1. Rb2Pb4O7 (P-1): r2SCAN shifted to the HSE06 gap refractive index for 589 nm light polarised at an angle of 11° to the b-axis 2.23, refractive index na at 589 nm 2.33, principal refractive index at 589 nm (axis inclined 25° to c) 2.36
2. Ca2RuZn6 (P-3m1, trigonal): DFT (r2SCAN) Ca 3d PDOS at EF (states/eV/Ca atom) 0.40, Ru 4d PDOS at EF (states/eV/Ru atom) 0.80, Zn 3d PDOS at EF (states/eV/Zn atom) 0.009
3. VP4O12 (Pbcn, orthorhombic): r2SCAN+U hole effective mass along the c axis 5.0 m_0
4. PbAm2O2 (I4/mmm, tetragonal): DFT (r2SCAN) first-neighbor distance r(Am–O) 2.30 Å, first-neighbor distance r(Pb–Am) 3.62 Å
5. La2(SeO3)3 (P-1): DFT (r2SCAN) number of electrons in occupied 5d states per La atom 1.1, lanthanum 5d band centre (filled states only, valence band top at zero) -3.10 eV, number of electrons in occupied 4f states per La atom 0.2, lanthanum 4f band centre (filled states only, valence band top at zero) -2.01 eV, number of electrons in occupied 4p states per Se atom 2.1, selenium 4p band centre (filled states only, valence band top at zero) -4.60 eV
6. LaNi4Ga6 (P-6m2, hexagonal): DFT (r2SCAN) second-order elastic constant C11 192 GPa, second-order elastic constant C12 93.4 GPa, second-order elastic constant C13 88.3 GPa, second-order elastic constant C33 203 GPa, second-order elastic constant C44 57.1 GPa
7. SrCuSbOSe2 (P21/m): DFT (r2SCAN) number of electrons in occupied 2p states per O atom 5.1, oxygen 2p band centre (filled states only, valence band top at zero) -3.85 eV, number of electrons in occupied 4p states per Se atom 4.9, selenium 4p band centre (filled states only, valence band top at zero) -2.99 eV
8. Ta2Mn (I4/mmm, tetragonal): DFT (r2SCAN) V/N 15.5 Å^3/atom